| Crystal | Space group | System | Theory | Incompressibility [GPa] |
|---|---|---|---|---|
| KAlTe2 | I4/mcm | - | SevenNet-l3i5+D3(BJ) (machine-learned potential) | 23 |
| hexagonal GaPdZr | P6_3/mmc | - | HSE06 | 136 |
| Ta4Mo2C3 | P3m1 | - | HSE06 | 285 |
| Ga5NPAs3 | P1 | P1 order with 45% unlike pairs | PET-OMat-S (machine-learned potential) | 72 |
| cubic In2Ir | Fm-3m | - | r2SCAN | 121 |
| monoclinic GaIn2P2As | Cm | - | r2SCAN | 69 |
| rhombohedral PbCu2RhSc4 | R-3m | - | PET-OMat-S (machine-learned potential) | 83 |
| tetragonal GeSi5C6 | P-4m2 | fixed SnSi5C6 cell | GFN1-xTB (tight binding) | 187 |